First-principles data

With vdW-DF2, we obtain for CF2 adsorbed on the bare (110) facet of Cu (0.93 intact molecules per nm²) a shortest bond from adsorbate C to surface Cu of 2.04 Å.